{"formula": "Co2NiAg", "sg": "I4/mmm", "case": "(100) surface, 5.4 Å film", "xc": "HSE", "computed bandgap energy [eV]": 0.00}